Computed values

Within r²SCAN, CsPo (F-43m) is found to have an average DOS within approximately ±0.2 eV of the Fermi level of 5.588 states/eV per atom, a ⟨vF⟩ of 0.441 10⁵ m/s and a ΔE (vs. Pbam phase) of 722.1 meV per atom.